Simulation summary

Ag2 Ba1(11-20) surface (space group P6/mmm), film thickness 14.4 Å by r2SCAN → E_surf 0.66 J m-2
Cr2 Rh5, (001)-oriented film, film thickness ca. 10 Å, Miller–Bravais indices {11-23} in the hexagonal parent, Ni substitution at the outermost Rh positions by N12 → WF 4.08 eV
Al1 Cu2 La1 Mg1(100) surface (space group I-4m2), film thickness 8.3 Å by PBEsol → WF 3.50 eV
hcp Ru (space group P63/mmc), V substituting for Ru, 2.78% V by r2SCAN → mean density of states in a window of roughly ±0.4 eV centred on EF 0.795 states/eV per atom
copper germanide(111) surface (space group Pm-3m), film thickness 14.8 Å by r2SCAN → E_surf 0.99 J m-2
Al1 Co1 Nb1 Ru1 (space group P4mm), neutral missing Al atom (site 2 of 3), 48-atom cell, chemical potentials of the pure elements by PBEsol (remark: not the ground state) → formation energy 3.56 eV
HfAgGe2 (space group P4/nmm) by r2SCAN+SOC → mean density of states in a window of roughly ±0.2 eV centred on EF 0.386 states/eV per atom
Ga1 Rh1 Sb1 (space group F-43m), Al substitutional on Sb, site fraction 1/8 by PBEsol → mean density of states in a window of roughly ±0.4 eV centred on EF 0.448 states/eV per atom
Al1 V3 W2(101) surface (space group P4/mmm), film thickness 11.7 Å by PBEsol → WF 3.88 eV
Al1 Pd1 Y4 Zn2(10-10) surface (space group R-3m), film thickness 7.2 Å by SOGGA (remark: doubtful: it includes the strain energy of another functional's geometry) → E_surf 1.41 J m-2
Cu3 In1 (space group I4/mmm) by PBEsol → mean density of states in a window of roughly ±0.2 eV centred on EF 0.285 states/eV per atom, mean Fermi speed 12.10 10⁵ m/s
Al4 Co3 Mn8 Ni1 (space group P-43m) by PET-OMat-S (machine-learned potential) → Debye temperature ΘD from the average sound velocity 532.2 K